Within r²SCAN+D3(BJ), Hf2TiSeS5 (Cm, no. 8) is found to have a hole mass (harmonic mean over directions) of 0.323 m_e and a highest zone-centre vibration of the computed cell of 345.3 cm⁻¹. Within r²SCAN+rVV10, FrCuS (Cmcm) (remark: doubtful) is found to have a hole mass (harmonic mean over directions) of 0.548 m_e. Within DFT-LDA, ordered In0.5Al0.5Cl3 (C2, no. 5) (remark: doubtful) is found to have a hole mass (harmonic mean over directions) of 2.287 m_e. Within r²SCAN+D3(BJ), CaMgSn2O6 (R3, no. 146) (remark: doubtful) is found to have a hole mass (harmonic mean over directions) of 3.070 m_e. LuHfTaO6 (P4_2nm, no. 102) was studied in TM, where its hole mass (harmonic mean over directions) equals 2.875 m_e. Within DFT-LDA, PdO2 (P-3m1) (remark: doubtful: it relaxed to a cell whose proportions differ from the given one's by over 8%) is found to have a hole mass (harmonic mean over directions) of 3.624 m_e, a shear modulus (Hill average) of 53.87 GPa, a Young's modulus (Hill average) of 133.7 GPa, an elastic constant C11 of 355.3 GPa and an elastic constant C12 of 98.61 GPa. SnPtO4 (Fdd2, no. 43) was studied in WC (remark: doubtful), where its hole mass (harmonic mean over directions) equals 2.649 m_e. Within DFT (PBEsol), Au2CaSnS3Te (Cm, no. 8) (remark: doubtful) is found to have a hole mass (harmonic mean over directions) of 0.665 m_e. Within GLLB-SC, InAl2Sb3 (Imm2, no. 44) is found to have a hole mass (harmonic mean over directions) of 0.170 m_e. Ag2ScInS4 (I-4, no. 82) was studied in r2SCAN meta-GGA, where its hole mass (harmonic mean over directions) equals 2.065 m_e, its highest zone-centre vibration of the computed cell equals 348.6 cm⁻¹ and its energy of mixing from AgInS2 and AgScS2 in the I-42d structure equals 5.957 meV/atom. Be2Zn3S3Se2 (R3m, no. 160) was studied in r2SCAN meta-GGA, where its hole mass (harmonic mean over directions) equals 0.487 m_e. ordered Mg0.5Zn0.5BeSe2 (I-4, no. 82) was studied in SG4, where its hole mass (harmonic mean over directions) equals 0.480 m_e, its shear modulus (Hill average) equals 31.04 GPa, its Young's modulus (Hill average) equals 80.66 GPa, its highest zone-centre vibration of the computed cell equals 522.1 cm⁻¹, its energy of mixing from MgBeSe2 and ZnBeSe2 in the I-42d structure equals 6.461 meV/atom and its Poisson's ratio (Hill average) equals 0.299. Within mBJ, BeHg3Se2Te2 (Cmm2, no. 35) is found to have a hole mass (harmonic mean over directions) of 0.761 m_e. CsLiZnO2 (I-4m2) was studied in PBEsol+U (remark: doubtful), where its hole mass (harmonic mean over directions) equals 2.128 m_e. Within SCAN+rVV10, ScCuOS (P4/nmm) is found to have a hole mass (harmonic mean over directions) of 0.827 m_e. Lu3AgO6 (P-1, no. 2) was studied in r2SCAN meta-GGA (remark: doubtful), where its hole mass (harmonic mean over directions) equals 1.470 m_e.